First-principles data

Si-substituted ZnO (P63mc, Zn-site dopant fraction 1.39%, dopant density 5.9×10²⁰ cm⁻³), periodic array of neutral dopants, at the undoped r2SCAN lattice, no spin-orbit coupling; r²SCAN (remark: not checked against measurements); cell volume times rms matrix element of the dopant potential between conduction states separated by 0.40 Å⁻¹ and lying 0.54 eV from the band edge: 95 eV Å³
single C atom adsorbed on Co(0001); transition-state theory on RPBE (remark: the same calculation in r2SCAN+rVV10 missed its lab check on barriers; a lower route may have been missed); rate constant k_hop(25 °C) per path, easiest direction: 2.5e+08 s⁻¹; rate constant k_hop(100 °C) per path, easiest direction: 2.1e+09 s⁻¹; rate constant k_hop(250 °C) per path, easiest direction: 2.5e+10 s⁻¹; rate constant k_hop(400 °C) per path, easiest direction: 9.8e+10 s⁻¹
amorphous InGaZnO_x (In/Ga/Zn molar ratio 1/1/4), O atom (bonded to 1 In and 2 Zn; 3.69 Å from the defect) at interstitial H (charge -1; as a hydroxyl; nearest metals Zn at 2.4 Å, Zn at 2.4 Å, Ga at 3.1 Å, In at 3.4 Å and Ga at 3.4 Å); r²SCAN (remark: not checked against measurements; a learned potential made the glass; metals trap two of the electrons, and in HSE06 such forms are almost never as stable as charge +1; without the cell's charged background, about 0.2 eV higher per unit of positive charge; with the core hole its sign may differ); O 1s XPS binding energy shift (initial-state approximation) referenced to the mean of all O sites in the defect-free film: -0.71 eV; ΔE_B(O 1s, initial state) with respect to the same site in the defect-free cell: -0.16 eV
amorphous InGaZnO_x (In/Ga/Zn molar ratio 3/1/2), O atom (bonded to 3 In and 1 Zn; 3.89 Å from the defect) at interstitial H (charge +1; as a hydroxyl; nearest metals Zn at 2.3 Å, Zn at 2.4 Å, In at 2.6 Å, In at 2.6 Å and In at 2.8 Å); r²SCAN (remark: not checked against measurements; a learned potential made the glass; without the cell's charged background, about 0.2 eV higher per unit of positive charge; with the core hole its sign may differ); O 1s XPS binding energy shift (initial-state approximation) referenced to the mean of all O sites in the defect-free film: 0.04 eV; ΔE_B(O 1s, initial state) with respect to the same site in the defect-free cell: -0.19 eV